DFT results

At the HSE06 hybrid DFT level, K4TeSe in P4/mmm shows a cell volume per atom of 41.9 A^3/atom.